formula  space group  system  method  remark  HSE06 ionisation potential (IP) for the lowest-energy facet [eV]  HSE06 electron affinity [eV]
La3AgSnS7(10-10) slab  P6_3  -  HSE06, as a correction to r²SCAN+rVV10  about 0.7 eV less on a face of like energy  6.33  3.38
BaCu2O2(100) slab  I4_1/amd  -  HSE06, as a correction to r²SCAN+rVV10  -  4.10  1.49
Zn3SeS2(010) slab  Cc  -  HSE06, as a correction to r²SCAN+rVV10  -  6.55  3.51
Cu2In2Te3S(110) slab  C2  -  HSE06, as a correction to r²SCAN+rVV10  -  5.28  4.12
ordered Ga0.5Al0.5N(10-10) slab  P3m1  -  HSE06, as a correction to r²SCAN+rVV10  -  6.48  2.23
BaGa2GeS6(21-3) slab  P1  -  HSE06, as a correction to r²SCAN+rVV10  from the mean of two faces 0.3 eV apart; a learned potential puts a cut that couldn't be used 0.18 J/m² lower  7.05  3.28
Cu2ZnSiTe2S2  C2  (100) surface  HSE06, as a correction to r²SCAN+rVV10  about 0.5 eV more on a face of like energy  5.04  3.05
NaTlO(100) slab  C2/m  -  HSE06, as a correction to r²SCAN+rVV10  -  4.29  2.99
Ga2TeSe2  I41md  (110) surface  HSE06, as a correction to r²SCAN+rVV10  -  5.77  3.35
MgGeP2(110) slab  I-42d  -  HSE06, as a correction to r²SCAN+rVV10  -  5.73  3.74
ScAsTe(101) slab  Pnma  -  HSE06, as a correction to r²SCAN+rVV10  -  4.36  3.81
Cu2Al2Se3S  C2  (110) surface  HSE06, as a correction to r²SCAN+rVV10  from the mean of two faces 0.5 eV apart  6.02  3.51
In2Te5  Cc  (001) surface  HSE06, as a correction to r²SCAN+rVV10  -  5.16  3.74
CsCuTe3(010) slab  C2/c  -  HSE06, as a correction to r²SCAN  -  3.97  2.98
Sc2TeSe2(011) slab  Immm  -  HSE06, as a correction to r²SCAN+rVV10  -  5.63  4.56